DFT results

Task: estimate the rVV10 result for Bi<sub>3</sub>SbSeTe<sub>5</sub> (P1).
Answer: calculated energy of the lowest unoccupied state relative to the highest occupied state 0.117 eV

Q: What does PBE give for the neutral molybdenum vacancy (site 2 of 4) in MoSTe (P3m1) (36-atom cell)?
A: The calculated energy of the lowest unoccupied state relative to the highest occupied state is 0.000 eV.

Q: What does PBE0 give for the neutral lithium vacancy (site 2 of 2) in Na<sub>3</sub>Li<sub>3</sub>CdBr<sub>8</sub> (C2/m) (30-atom cell)?
A: The calculated energy of the lowest unoccupied state relative to the highest occupied state is 0.000 eV, the total spin moment per cell is 1 Bohr magnetons and the max. atomic spin moment m<sub>s</sub> is 0.113 Bohr magnetons.

Task: estimate the LDA result for Ge<sub>7</sub>Si<sub>5</sub> (Cm).
Answer: calculated energy of the lowest unoccupied state relative to the highest occupied state 0.092 eV

Task: estimate the r2SCAN result for Sn4Ge7Si (P3m1).
Answer: calculated energy of the lowest unoccupied state relative to the highest occupied state 0.000 eV

Q: What does PBEsol give for the neutral germanium vacancy (site 3 of 3) in ordered Ge<sub>0.375</sub>Si<sub>0.625</sub> (R3m) (32-atom cell)?
A: The calculated energy of the lowest unoccupied state relative to the highest occupied state is 0.000 eV.

Task: estimate the HSE06 result for an indium-on-germanium substitution (site 3 of 5) in Ge<sub>5</sub>Si (P-3m1) (10% In).
Answer: calculated energy of the lowest unoccupied state relative to the highest occupied state 0.000 eV

Task: estimate the HSE06 result for neutral antisite gallium on the aluminum sublattice in Ga<sub>2</sub>AlAs<sub>3</sub> (Cm) (30-atom cell).
Answer: calculated energy of the lowest unoccupied state relative to the highest occupied state 1.502 eV

Q: What does HSEsol give for Cd substituting for Li in LiSrTiH6 (F-43m) (1 in 4)?
A: The calculated energy of the lowest unoccupied state relative to the highest occupied state is 0.000 eV, the total spin moment per cell is 5 Bohr magnetons and the max. atomic spin moment m<sub>s</sub> is 0.656 Bohr magnetons.

Task: estimate the HSE06@PBE result for the neutral aluminum vacancy (site 2 of 6) in Al<sub>6</sub>N<sub>5</sub>P (Cm) (36-atom cell).
Answer: calculated energy of the lowest unoccupied state relative to the highest occupied state 1.362 eV, total spin moment per cell 1 Bohr magnetons and max. atomic spin moment m<sub>s</sub> 0.217 Bohr magnetons

Task: estimate the r2SCAN+rVV10 result for CdIn2SnO6 (P-3m1).
Answer: calculated energy of the lowest unoccupied state relative to the highest occupied state 0.000 eV

Task: estimate the B3LYP+D3(BJ)-ATM result for a vanadium-on-titanium substitution (site 1 of 2) in ordered Hf<sub>0.25</sub>Zr<sub>0.25</sub>Ti<sub>0.5</sub>O<sub>2</sub> (Cmm2) (25% V).
Answer: calculated energy of the lowest unoccupied state relative to the highest occupied state 2.955 eV, total spin moment per cell 1 Bohr magnetons and max. atomic spin moment m<sub>s</sub> 0.810 Bohr magnetons

Q: What does HSE06 give for the neutral silicon vacancy in ZrBeSi (P6<sub>3</sub>/mmc) (24-atom cell) (remark: doubtful: the moment doesn't fit the electron count, so bands are partly filled on this k-mesh)?
A: The calculated energy of the lowest unoccupied state relative to the highest occupied state is 0.000 eV, the total spin moment per cell is 0.749 Bohr magnetons and the max. atomic spin moment m<sub>s</sub> is 0.057 Bohr magnetons.

Q: What does LDA give for a tin-on-gallium substitution in ordered In<sub>0.25</sub>Ga<sub>0.75</sub>Sb (P-43m) (1 in 12)?
A: The calculated energy of the lowest unoccupied state relative to the highest occupied state is 0.000 eV.

Q: What does TPSS give for a germanium-on-aluminum substitution (next to 3 P and 1 Sb) in In<sub>4</sub>Al<sub>2</sub>P<sub>3</sub>Sb<sub>3</sub> (Cm) (25% Ge)?
A: The calculated energy of the lowest unoccupied state relative to the highest occupied state is 0.000 eV.

Q: What does r2SCAN give for ordered Sn<sub>0.2</sub>Ge<sub>0.4</sub>Si<sub>0.4</sub> (Cm)?
A: The calculated energy of the lowest unoccupied state relative to the highest occupied state is 0.153 eV.